DFT results

1. reduced-density amorphous InGaZnO4 (ρ = 5.24 g cm⁻³), Zn atom (neighbours O at 1.97, 1.98, 2.04 and 2.11 Å; H at 1.69 Å; nearest metal Zn at 2.93 Å; 1.69 Å from the defect) at interstitial H (charge 0; as H on metal; nearest metals Zn at 1.7 Å, In at 2.2 Å, Zn at 2.5 Å, Ga at 2.8 Å and In at 3.1 Å): LAK on r2SCAN geometries (remark: a learned potential made the glass; the structure isn't a minimum in HSE06; this form is never the stable one in HSE06) net s spin on the atom (in its PAW sphere) -0.014 electrons, net p spin on the atom (in its PAW sphere) -0.007 electrons, net d spin on the atom (in its PAW sphere) 0.104 electrons
2. amorphous multicomponent oxide with In, Ga and Zn cations in a mole ratio of 3:2:1, O atom (bonded to 2 In and 1 Ga; 2.65 Å from the defect) at interstitial H (charge +1; as a hydroxyl; nearest metals In at 2.4 Å, In at 2.6 Å, Ga at 2.6 Å, Ga at 2.6 Å and Zn at 2.7 Å): r2SCAN (remark: not checked against measurements; a learned potential made the glass; without the cell's charged background, about 0.2 eV higher per unit of positive charge; with the core hole its sign may differ) initial-state O 1s binding-energy shift (relative to its element's mean in the defect-free film) -0.11 eV, initial-state O 1s binding-energy shift (relative to the same atom without the defect) 0.00 eV
3. aqueous cleavage of the Si-O bond of Si(OSi(OH)3)2(OH)-OSi(OH)3 (a cluster model of SiO2) by OH⁻, 3 additional explicit water molecules, 1 M etchant, associative mechanism: ωB97M-V/C-PCM//B3LYP-D4 (remark: this method missed its lab check) Gibbs energy barrier at 25 °C (largest rise from the reactants or any minimum reached first) 62.6 kJ/mol, log10 of the Eyring rate per bond in s⁻¹ (25 °C, 1 mol/L of etchant) 1.8
4. freestanding ZrO2 membrane with (110) faces and 3 cation layers, derived from the centrosymmetric Pbcn polymorph, 5.0 x 5.6 x 5.2 Å reference cell for hkl, uncovered surfaces: one-shot HSE06 on r2SCAN+rVV10 orbitals and geometries (remark: not checked against measurements; the Pbcn crystal isn't quite a minimum; it may have no barrier to the lower form; only metastable) surface energy (mean of both faces) 1.4 J/m2, energy relative to the bulk monoclinic (P21/c) phase 678.7 meV per cation
5. elementary step CH3CH* + * → CH3C* + H* on Mo(111): RPBE//rev-vdW-DF2 activation barrier from the adsorbed reactant 0.42 eV
6. isolated system of one neutral boron atom and one neutral aluminum atom, pair energy minus the sum of the isolated-atom energies, lowest state found: scalar-relativistic r2SCAN (remark: not checked against measurements) interaction energy (0.3 Å apart) 745.9 eV, interaction energy (0.35 Å apart) 531.8 eV, interaction energy (0.4 Å apart) 384.2 eV, interaction energy (0.45 Å apart) 281.4 eV, interaction energy (0.5 Å apart) 209.3 eV, interaction energy (0.6 Å apart) 121.5 eV
7. initially bare Cu(110), after adsorbing 5.6 S per nm², 0.72 nm² cell: r2SCAN+rVV10 (remark: this method missed its lab check on level shifts) work function 5.21 eV, change in work function from the unmodified surface 0.66 eV
8. the second transition state in the aqueous cleavage of the Si-O bond of SiF3-OSi(NH2)3 (a cluster model of silicon oxynitride) by HF2⁻, 3 further explicit waters, etchant at 1 mol/L, associative path; at this point: Si-F forms: ωB97M-V/SMD//B3LYP-D4 Si-O Wiberg bond order (bond to the leaving group) 0.60, intrinsic atomic orbital charge on the central Si 1.99 e, intrinsic atomic orbital charge on the leaving O -1.02 e, Si-F Wiberg bond order (forming bond) 0.07
9. Nb single atom on pristine 1H-phase MoTe2 monolayer, free-standing: rev-vdW-DF2 on r2SCAN+rVV10 geometries (remark: the same calculation in r2SCAN+rVV10 missed its lab check) binding energy (at its deepest site, against the free atom, positive if bound) 5.65 eV
10. amorphous Ga-Zn oxide (Ga:Zn = 1:5), O atom (bonded to 1 Ga and 2 Zn at 1.80 to 1.91 Å), defect-free, quenched sample 1: LAK on r2SCAN geometries (remark: such values missed their lab check; a learned potential made the glass; the sign means little, as η is near 1) quadrupole coupling C_Q of ¹⁷O -2.35 MHz
11. thermal TiSi ALD on Si-terminated TiSi(210) (b < c < a) using a TiBr4/SiH3Cl pulse sequence, doses: 10 Pa for 2 s then 100 Pa for 10 s, with 5 s purges: a mean-field microkinetic model on RPBE//rev-vdW-DF2 (worse than guessing on published processes) (remark: this model missed its lab check; no growth of TiSi; that may be false, as this functional puts deposition too far uphill) net Si growth per cycle (100 °C) 0.00 atoms/nm², net Ti growth per cycle (100 °C) 0.00 atoms/nm², net Si growth per cycle (200 °C) 0.00 atoms/nm², net Ti growth per cycle (200 °C) 0.00 atoms/nm², net Si growth per cycle (300 °C) 0.00 atoms/nm², net Ti growth per cycle (300 °C) 0.00 atoms/nm²
12. hydrogenated amorphous silicon carbonitride (SiCN:H) with 39% H (modelled as Si36N22C28H54), reaction Si-H + H2S → Si-SH + H2 of one molecule with one Si-H bond, at one 1.5 Å bond picked as typical, with the attacked Si bonded to 1 H, 1 N and 2 C, and the leaving H to 1 Si: PBE0-D3(BJ) on r2SCAN+rVV10 geometries (remark: the same calculation in r2SCAN+rVV10 missed its lab check on reaction energies; the glass is a bond-switching model) reaction energy (from the free gas and the empty glass, with the by-product removed to the gas, negative if favourable) -0.66 eV
13. low quartz (silica), vacancy–B defect pair (Vac_O–B_Si), charge +1, C1 symmetry, local vibrational mode: the 3rd highest of 4, in a phonon gap: r2SCAN (remark: its lab check passed, but had no case like this) isotope shift of the harmonic wavenumber (¹⁰B in place of ¹¹B at the defect's B) 6.9 cm-1
14. MoHCp2 adsorbed on Si-terminated hexagonal MoSi2(10-11): rev-vdW-DF2 (remark: the surface itself rearranges) shortest bond from adsorbate Mo to surface Si 2.60 Å, shortest bond from adsorbate Mo to surface Mo 3.32 Å, shortest bond from adsorbate C to surface Mo 2.24 Å, shortest bond from adsorbate C to surface Si 1.92 Å, shortest bond from adsorbate H to surface Si 1.65 Å, longest C-C bond length within the adsorbate 1.52 Å
15. α-aluminum oxide, Ru-on-Al substitution, M_tot = 1 μ_B at q = 0, M_tot = 0 μ_B at q = -1: HSE06 (remark: such barriers missed their lab check, and real ones can be far lower) classical capture barrier from the configuration-coordinate curves (electron capture at charge 0) 1.83 eV, Marcus capture barrier (electron capture at charge 0) 1.66 eV, Marcus capture barrier (hole capture at charge -1) 2.48 eV
16. wurtzite GaN containing 8.33 at.% scandium relative to total cations, (0001) film, -2% epitaxial strain, one Ga44Sc4N48 SQS supercell, single-domain state: r2SCAN+rVV10 clamped-ion piezoelectric constant e33 -0.97 C/m², internal-strain part of the piezoelectric constant e33 1.63 C/m², clamped-ion elastic constant C33 470 GPa
17. gaseous Lu(OH)3, name: trihydroxolutetium: PBE0-D3(BJ)//ωB97X-D3(BJ) (remark: not checked against measurements) vertical ionization energy 9.88 eV, adiabatic ionization energy 9.55 eV, vertical electron affinity 0.28 eV, adiabatic electron affinity 0.55 eV, anion vertical detachment energy 0.73 eV
18. AlN(0001) with every outermost Al atom capped, 75% by NH2 and 25% by NH3, reaction N-H* + Ru(PhEt)(Et-chd) → N-Ru(PhEt)(Et-chd·H)* (Ru(PhEt)(Et-chd) = (1-ethyl-1,4-cyclohexadiene)(ethylbenzene)ruthenium), 1.00 nm² supercell: optB88-vdW//r2SCAN+rVV10 (remark: not checked against measurements; includes a surface proton's move; the polar slab has an unscreened field) reaction energy (from the separated reactants to the adsorbed products) 1.35 eV
19. gas-phase dissociative ionization e⁻ + tBuSH → CH3C(CH2)(CH3)SH + H⁺ + 2 e⁻, parent molecule: tert-butanethiol: CCSD(T)//ωB97X-D3(BJ) (remark: not checked against measurements) thermochemical threshold energy at 0 K 17.88 eV
20. 2H-MoS2 in P63/mmc, K on Mo's site: r2SCAN+rVV10 (remark: this charge state isn't settled) Bader charge of the K atom (defect charge -1) 0.64 e
21. Hf0.5Zr0.5O2:Sc (12.5 cat%) in the monoclinic P21/c phase with compensating V_O on 3.12% of sites, Hf14Zr14Sc4O62 SQS supercell, one configuration, matched to the polar phase's (001) plane at +2% biaxial strain, own lowest-energy orientation: r2SCAN (remark: not checked against measurements) mean static permittivity (at fixed strain) 18.2, static permittivity normal to the film (at fixed strain, with its long axis in the film's plane and its twofold axis in the film's plane) 19.9, mean optical permittivity 4.59, lowest principal static permittivity (at fixed strain) 15.9, middle principal static permittivity (at fixed strain) 18.8, highest principal static permittivity (at fixed strain) 20.0
22. the gas-phase oxidative addition Rh(C2H4)(acac) + Si2H6 → Rh(C2H4)(SiH3)2(acac), acac: acetylacetonate: ωB97X-D3(BJ) Hirshfeld charge on the Rh in the first reactant 0.33 e, Si-Si distance (reacting bond in the second reactant) 2.33 Å, Si-Si Mayer bond order (reacting bond in the second reactant) 0.95, Hirshfeld charge on the Si at the reaction site in the second reactant 0.2 e
23. amorphous oxide of In and Zn in the atomic ratio 1:2, In atom (bonded to 5 O and 1 H; to 5 O without the defect; 1.96 Å from the defect) at interstitial H (charge -1; as H on metal; nearest metals Zn at 1.6 Å, In at 2.0 Å, Zn at 2.3 Å, Zn at 2.8 Å and In at 3.3 Å): r2SCAN (remark: such values missed their lab check, which had only other elements; a learned potential made the glass; usually not the lowest form at this charge) quadrupole coupling C_Q of ¹¹⁵In 156 MHz, field-gradient asymmetry η 0.55
24. gas-phase protolysis Cu(iPr-amd) + CH3OH → Cu(CH3O) + HiPr-amd, HiPr-amd: N,N'-diisopropylacetamidine, iPr-amd: N,N'-diisopropylacetamidinate: ωB97X-D3(BJ) reaction entropy at 298 K and 1 bar 14.0 J/(mol K), zero-point contribution to the reaction enthalpy 2.4 kJ/mol